Calculated properties

Within WC, monoclinic ordered Zr0.375Ti0.625Si [#6] is found to have an average DOS within approximately ±0.4 eV of the Fermi level of 0.382 states/eV per atom.
Within GAM, monoclinic Ga10Cu3FeBa2 [#8] (at 5 GPa) is found to have an average DOS within approximately ±0.4 eV of the Fermi level of 0.392 states/eV per atom.